Simulation summary

* LaCu₁₆Ga₈Al₇Te₃₂(201) slab (space group No. 81): r2SCAN meta-GGA surface energy γ 0.38 J m-2
* CaFeMoSb₂(PO₄)₆(10-14) slab (space group No. 146): r2SCAN+U (remark: may be polar) surface energy γ 0.79 J m-2
* LiAlB₈(101) slab (space group No. 31): r2SCAN meta-GGA surface energy γ 2.26 J m-2
* CuAu-I-type GaSb₀.₅As₀.₅(210) slab: r2SCAN+rVV10 surface energy γ 0.82 J m-2